Simulation summary

r²SCAN+rVV10 predicts that a surface O atom (bonded to 3 Al; accepting an H bond from O; 2.9 Å below the adsorbate-free surface's top heavy atom) beside intact adsorbed GaMe3 on amorphous Al2O3 surface at a coverage of 7.2 OH per nm² (θ = 0.90 nm⁻²) (remark: one small patch, and a learned potential made the glass; the surface is metastable, as it has a lower form; a bond of the surface opens) has a smallest bonded O–Al distance of 1.78 Å, a longest O–Al bond length of 1.95 Å and a hydrogen-bond distance to the H of the donor O–H group of 1.61 Å.